the reaction CH3CH2CH2* → CH3CHCH2* + H* on Al/Cu-terminated η2-CuAl(001) (axes b < c < a) was studied in r2SCAN+rVV10//rev-vdW-DF2 (remark: not checked against measurements), where its surface reaction energy ΔE, each adsorbate in its own cell equals 0.32 eV.

Within RPBE//rev-vdW-DF2, the reaction Al(CH3)3* → Al(CH3)2* + CH3* on Al/Ni-terminated NiAl(110) precovered with 2.4 acac per nm² (1.64 nm² cell, acac: acetylacetonate) (remark: this method puts whole depositions too far uphill) is found to have a surface reaction energy ΔE, each adsorbate in its own cell of -0.68 eV.

AlH2Br* → AlH2* + Br* on the Al-terminated D0₂₃ ZrAl3(110) surface was studied in r2SCAN+rVV10//rev-vdW-DF2 (remark: this method puts whole depositions too far uphill), where its surface reaction energy ΔE, each adsorbate in its own cell equals 0.15 eV.

the reaction Rh(EtCp)(cod)* + O* → Rh(cyclo[CCH2CH2CHCHCH2CH2CH])(EtCp)* + OH* on Rh(100) (cod: 1,5-cyclooctadiene) was studied in r2SCAN+rVV10//rev-vdW-DF2 (remark: this method puts whole depositions too far uphill; an adsorbed state has a lower form, perhaps behind a barrier; an adsorbate's ring lies on the surface, and has nearly left its metal), where its surface reaction energy ΔE, each adsorbate in its own cell equals -2.49 eV.

CH3OH* → CH3O* + H* on Cp-precovered Ru(0001) (1.9 Cp/nm²) (A = 1.59 nm²) was studied in rev-vdW-DF2 (remark: not checked against measurements), where its surface reaction energy ΔE, each adsorbate in its own cell equals -0.69 eV.

The etch step (*Si)(*SiH)SiBr2 → the surface without it + SiBr2(g) (SiBr2 leaving; once the site has reacted with 1 HBr) on slab of Si(110) whose top-layer atoms are each capped with one H (in-plane cell area of 1.25 nm²) was studied in rev-vdW-DF2//r2SCAN+rVV10 (remark: r2SCAN+rVV10 missed its lab check on desorption), where its ΔEr (final state: separated products) equals 0.98 eV and its desorption energy of the gas-phase product equals 0.48 eV.

Within HSE06-D3(BJ)//r2SCAN+rVV10, the reaction O-SiH(NMe2)(OH)* + H2O → O-SiH(OH)2* + HNMe2 (co-reactant's ligand exchange; following O-H* + SiH(NMe2)3 → O-SiH(NMe2)2* + HNMe2 and then O-SiH(NMe2)2* + H2O → O-SiH(NMe2)(OH)* + HNMe2; the grafted Si is bonded to one O of the surface) on α-cristobalite SiO2(101) with 4.9 single silanols per nm² (1.63 nm² cell) (remark: not checked against measurements; the by-product is still bonded) is found to have a ΔE (separated reactants → adsorbed products, before desorption) of -0.22 eV and a desorption energy E_des of the gaseous product of 0.26 eV.

Within rev-vdW-DF2, HCl* → Cl* + H* on Cl-precovered Ir(111) (7.8 Cl atoms/nm²) (A = 1.03 nm²) (remark: not checked against measurements; the search may have missed a lower arrangement of the layer) is found to have a surface reaction energy ΔE, each adsorbate in its own cell of 0.00 eV.

the reaction cyclo[CH2CH2CH2CHCH]* → cyclo[CH2CH2CHCHCH]* + H* on Si-terminated HfSi(210) (axes b < c < a) was studied in rev-vdW-DF2 (remark: not checked against measurements), where its surface reaction energy ΔE, each adsorbate in its own cell equals 0.49 eV.